{"formula": "monoclinic Cs7NaTe8", "sg": "Cm, monoclinic", "xc": "evGW0@PBEsol", "calculated bandgap energy [eV]": 2.28}
{"formula": "tetragonal FeCo3Ga2", "sg": "P4/mmm, tetragonal", "case": "(101) slab, 5.4 Å thick layer", "xc": "PBEsol+SOC", "calculated bandgap energy [eV]": 0.00}
{"formula": "rhombohedral In3Al2Sb5", "sg": "R3m, rhombohedral", "xc": "r²SCAN", "calculated bandgap energy [eV]": 0.66}
{"formula": "monoclinic Sn3GeSe4", "sg": "P2/c, monoclinic", "xc": "WC", "calculated bandgap energy [eV]": 0.00}
{"formula": "tetragonal HfTaSi", "sg": "I4/mmm, tetragonal", "case": "(001) slab, 14.5 Å thick layer", "xc": "GGA-PBEsol", "calculated bandgap energy [eV]": 0.00}
{"formula": "tetragonal V2Pt3", "sg": "I4/mmm, tetragonal", "xc": "HSEsol", "calculated bandgap energy [eV]": 0.00}
{"formula": "monoclinic Sn2PtSe4S2", "sg": "C2/m, monoclinic", "xc": "HSE06+D3", "calculated bandgap energy [eV]": 1.36}
{"formula": "Nb2SbO7F", "sg": "Cmmm", "xc": "LDA", "calculated bandgap energy [eV]": 1.47}
{"formula": "InP (indium phosphide)", "case": "(100)-oriented film, approx. thickness 14 Å, N instead of the outermost P", "xc": "r²SCAN", "calculated bandgap energy [eV]": 0.48}
{"formula": "monoclinic In8Sn3", "sg": "C2/m, monoclinic", "case": "(110) slab, 8.7 Å thick layer", "xc": "HSE", "calculated bandgap energy [eV]": 0.00}
{"formula": "orthorhombic WMoS3Se", "sg": "Pmc21, orthorhombic", "xc": "HSE06+D3", "calculated bandgap energy [eV]": 1.58}
{"formula": "monoclinic BaSrAu2Sn", "sg": "C2, monoclinic", "xc": "HSE", "calculated bandgap energy [eV]": 0.00}